Calculated properties

| crystal | space group | functional | compression modulus [GPa] | experiment |
|---|---|---|---|---|
| elpasolite K₂NaRhF₆ | #225 | PBE | 41 | - |
| CuGe₂P₃ | #9 | r2SCAN | 90 | CuGe2P3 (E1, F-43m): bulk modulus 86.7 GPa |
| GdNiSi₃ | #65 | PBE | 117 | - |
| ScRuAs | #189 | r2SCAN+rVV10 | 173 | - |
| MnBe5 | P-3m1 | r2SCAN | 118 | - |
| Tc₃N₂ | #166 | r2SCAN | 370 | - |
| Mn11SiO24 | Pmmm | r2SCAN+U | 254 | - |
| GdAgGe | #186 | r2SCAN | 86 | - |